| Formula | Case | Theory | Remark | Mean cation Bader charge in cation plane 7 [e] | Mean cation Bader charge in cation plane 8 [e] |
|---|---|---|---|---|---|
| MFM capacitor at V = 0 (film: Pca21 Hf0.5Zr0.5O2 (001), both electrodes: TiN (111) with Ti termination) | 8 cation planes thick, ordered alloy, rock-salt TiN strained to fit the film, abrupt single-domain model, polarization counted from cubic fluorite, polarized from bottom to top, with one O vacancy between cation planes 2 and 3 from the bottom, on a site that is fourfold in the bulk, one per 79 Å², neutral cell, planes counted from the interface that the polarization points away from | r²SCAN+rVV10 | not checked against measurements; the film became distorted at an interface | 2.54 | 1.96 |
| a shorted capacitor of polar (Pca21) Hf0.5Zr0.5O2 (001) between W(110) electrodes | 8 cation planes thick, ordered alloy, bcc W strained to fit the film, abrupt single-domain model, polarization counted from cubic fluorite, polarized from bottom to top, with one added O atom between cation planes 4 and 5 from the bottom, one per 79 Å², neutral cell, planes counted from the interface that the polarization points away from | r²SCAN+rVV10 | not checked against measurements | 2.66 | 2.28 |